Computed values

r²SCAN+rVV10 run on LiF(100), ligand transfer F* + BFCl2 → Cl* + BF2Cl, which hands Cl to a top Li atom (originally bonded to 5 F), 1.18 nm² cell finished: length of the newly formed Cl-Li bond in the product = 2.37 Å